First-principles data

amorphous In2O3, O atom (bonded to 3 In; 2.97 Å from the defect) at an O vacancy (charge +2; the missing O was bonded to 4 In; nearest metals In at 2.5 Å, In at 2.6 Å, In at 2.6 Å, In at 2.8 Å and In at 3.3 Å) | r2SCAN (remark: such values missed their lab check; a learned potential made the glass) | oxygen-17 quadrupolar coupling C_Q 3.52 MHz | ηQ 0.59
bare Ru(0001), reaction Ru(EtCp)2 → C14H17Ru* + H* (by C-H scission; Ru(EtCp)2 = bis(ethylcyclopentadienyl)ruthenium) at a full inhibitor layer of butylphosphonic acid (bound by BuPO3H2 → PC4H10O3* + ½ H2; 5.7 per nm²), 1.57 nm² cell, gas at 10 Pa | transition-state theory on r²SCAN+rVV10 (remark: not checked against measurements; a structure isn't fully relaxed; a surface atom is drawn up, over an unknown barrier; from a constrained structure, not a true saddle; the reference layer relaxed to a lower form; with estimated vibrations) | lg(A/s⁻¹) for the forward reaction of the adsorbed reactant, T = 250 °C 12.8 | log10 of the rate constant from the adsorbed state in s⁻¹ at 250 °C -66.0